DFT results

HSE run on an O vacancy with added 2 H near the interface of amorphous ZrO2 on amorphous SiO2, 0.3 Å into the amorphous ZrO2 from interface 1 (remark: one site in one model; the glass itself may hold the carrier; this method missed its lab check) finished: trap energy E_T − E_V for the 0/-2 transition, with respect to the a-ZrO₂ valence band = 4.44 eV
r²SCAN run on an O vacancy near the interface of amorphous ZrO2 on amorphous Al2O3, 5.2 Å into the amorphous Al2O3 from interface 1, at a site bonded to 3 Al (remark: one site in one model; a nearby site is lower; a lower state of another sort isn't counted; a lower structure may be missing; the same calculation in HSE06 missed its lab check) finished: trap energy E_T − E_V for the +2/0 transition, with respect to the a-ZrO₂ valence band = 1.83 eV